{"formula": "SnGe3Se8", "sg": "C2, No. 5", "case": "Si on the Ge site (SiGe) (site 2 of 2), 8.33% Si substitution", "xc": "hybrid DFT (HSE06)", "computed largest eigenvalue gap in the neighborhood of the Fermi level [eV]": 2.556, "computed ε(lowest unoccupied) − ε(highest occupied) [eV]": 2.556}
{"formula": "Cu2Sb3", "sg": "R-3c", "case": "(11-20) surface, 14.0 Å film", "xc": "DFT (PBEsol)", "remark": "doubtful", "mean density of states in a window of roughly ±0.2 eV centred on EF [states/eV per atom]": 0.365}